With DFT-r2SCAN, we obtain for Li2PbPd in F-43m a density of 8.02 g/cm³, a cohesive energy of 2.98 eV/atom and a states at Fermi level of 0.33 per eV per atom.